compound  theory  remark  result
orthorhombic NiGe(101) grown on tetragonal TeO2(110)  r²SCAN+rVV10  this method failed a lab check: work of separation  work of separation (WoS) 1.30 J/m²
cubic BeSe(111)A grown on α-SrTa2O6(101)  r²SCAN+rVV10  -  work of separation (WoS) 1.15 J/m²; closest atomic contact across the interface 1.55 Å; interface dipole potential step ΔV 1.84 eV
I41/amd TiO2(101) on Cmcm Ta3N5(001), fit 2  r²SCAN+rVV10  -  work of separation (WoS) 1.47 J/m²; closest atomic contact across the interface 1.90 Å; interface dipole potential step ΔV 1.04 eV
orthorhombic CaSnO3(010) grown on tetragonal AlGaAs2(001) [zincblende (100)], lattice match 3  r²SCAN+rVV10  -  work of separation (WoS) 1.66 J/m²; closest atomic contact across the interface 1.93 Å; interface dipole potential step ΔV -0.171 eV
hexagonal V2AlC(0001) grown on rhombohedral Sb2Te2Se(0001)  r²SCAN+rVV10  this method failed a lab check: work of separation  work of separation (WoS) 1.94 J/m²
body-centered cubic Na(100) grown on tetragonal BaWO4(001)  r²SCAN+rVV10  this method failed a lab check: work of separation  work of separation (WoS) 0.332 J/m²
hexagonal C(0001) grown on cubic TaN(100), lattice match 2  r²SCAN+rVV10  -  work of separation (WoS) 0.628 J/m²; closest atomic contact across the interface 2.96 Å; ΔΦ (film relative to the substrate) 1.11 eV
α-Tl(10-11) grown on orthorhombic Hf3AlN(001)  r²SCAN+rVV10  -  work of separation (WoS) 1.78 J/m²; closest atomic contact across the interface 2.77 Å; ΔΦ (film relative to the substrate) -0.433 eV